Calculations on O2 on Co(0001) with rev-vdW-DF2 (remark: this method missed its lab check; some starts fell apart, so it may be short-lived) yield a surface binding energy of the adsorbate, E_b (negative if bound) of -0.83 eV and an energy of formation from H2O(g) and H2(g) of 4.02 eV.

Calculations on an N atom (bonded to 2 H and N) of intact adsorbed N2H4 on adsorbate-free Si(100) with buckled Si-Si dimers in a p(2×2) arrangement (adsorbate coverage of 0.85 per nm²) with r2SCAN ΔSCF on r2SCAN+rVV10 geometries (remark: not checked against measurements; at best metastable, as a reacted form is lower; less sure, as electrons probably drifted into a level that the hole pulls down) yield a BE(N 1s) − BE(N 1s, N bonded to 2 H and N in N2H4 gas) of -0.54 eV and a core-hole screening contribution to the N 1s binding energy shift with respect to N bound to 2 H and another N in gaseous N2H4 of -2.67 eV.

With HSE06+rVV10 on r2SCAN+rVV10 geometries, we obtain for one Ru atom on a free-standing h-BN sheet, one layer thick, with a 21.8° grain boundary built from 5-7 dislocation cores with N-N bonds (remark: the same calculation in r2SCAN+rVV10 missed its lab check; the highest hop lies on one face, not in the crossing) a relative energy of the permeation transition state (reference: isolated atom) of 0.61 eV and an energy of the penetration transition state referenced to the adatom on the pristine sheet of 1.41 eV.

Calculations on P-3m1 Pt2Al3(01-12) under a thin melt-quenched TiN layer (layer of 44 atoms per nm², mean of 2 samples, 151 Å² surface cell) with PBEsol+SOC + Boltzmann transport (remark: the same calculation in r2SCAN missed its lab check on pure metals; a learned potential made the layer; so thin a layer can crystallize, which makes the result depend on the cell) yield a fraction of drift momentum lost in surface scattering, 1 - p (0 if specular) of 0.848, an excess resistivity × film thickness per surface, thick-film limit, mean over current directions of 25.31 μΩ cm nm, a resistivity increase due to surface scattering times film thickness, per surface, for thick films carrying current along [2-1-10] of 19.52 μΩ cm nm and a resistivity increase due to surface scattering times film thickness, per surface, for thick films carrying current along [01-1-1] of 31.12 μΩ cm nm.

With transition-state theory on r2SCAN+rVV10, we obtain for the reaction P=O + NH3 → P(NH2)-OH of one molecule with one P=O bond in borophosphosilicate glass with three B and two P to 14 Si (modelled as Si28B6P4O75) (at one 1.45 Å bond picked as typical, with the attacked P bonded to O at 1.45, O at 1.57, O at 1.57 and O at 1.60 Å, and the double bond's O to 1 P) (remark: not checked against measurements; the glass is a bond-switching model; other bonds change too; includes the molecule's move from another atom, where it may react more easily; no tunnelling or back reaction) a log10 of the pre-exponential factor in s⁻¹ at 25 °C, including the zero-point contribution of 15.3, a log10 of the first-order rate constant in s⁻¹ at 400 °C for a molecule adjacent to the bond of 5.3, a log10 of the pre-exponential factor in s⁻¹ at 400 °C, including the zero-point contribution of 14.1, a log10 of the first-order rate constant in s⁻¹ at 900 °C for a molecule adjacent to the bond of 8.7 and a log10 of the pre-exponential factor in s⁻¹ at 900 °C, including the zero-point contribution of 13.8.

Calculations on the S + Pd system (two neutral atoms in free space) (lowest-lying state found, unrestricted orbitals) with scalar-relativistic r2SCAN yield a ⟨S^2⟩ at 0.6 Å separation of 0.00, a ⟨S^2⟩ at 0.7 Å separation of 0.00, a ⟨S^2⟩ at 0.8 Å separation of 0.00, a ⟨S^2⟩ at 0.9 Å separation of 2.01, a ⟨S^2⟩ at 1 Å separation of 2.01 and a ⟨S^2⟩ at 1.1 Å separation of 2.01.

With ωB97M-V//r2SCAN+rVV10, we obtain for hydroxylated anatase TiO2(001) (4.7 terminal OH per nm²) with adsorbed NH3 (coverage 0.78 per nm², reacted: NH4 (with H from the surface, unbound)) (remark: not checked against measurements; the real surface's reconstruction is left out; other products may be lower) an energy change on reactive adsorption of the gas-phase molecule (negative if exothermic) of -0.78 eV.

With RPBE ΔSCF on r2SCAN+rVV10 geometries, we obtain for a C atom (bonded to 3 H and Ga) of intact adsorbed GaMe on clean Cu(111) surface (adsorbate coverage of 1.14 per nm²) (remark: not checked against measurements; the hole is probably overscreened in this small cell) a core-level C 1s binding-energy shift (relative to C bonded to 3 H and Ga in gaseous GaMe, after adding the adsorbate-free surface's work function) of -0.68 eV.